* ordered Hf0.5Ti0.5Os (space group P4/mmm): DFT (r2SCAN) electrical resistivity at 300 K 4.5 uOhm cm
* RhMg2 (space group I4/mmm): DFT (r2SCAN) electrical resistivity at 300 K 6.1 uOhm cm
* Al2MgSi2 (space group P-3m1): DFT-PBEsol electrical resistivity at 300 K 46.1 uOhm cm
* Ba2Pt (space group R-3m): DFT (r2SCAN) electrical resistivity at 300 K 21.7 uOhm cm